{"compound": "PdKRbTe2", "space_group": "Imm2, no. 44", "method": "r²SCAN, of the electrons alone, at long wavelengths", "birefringence": 1.302, "index of refraction (n)": 2.612}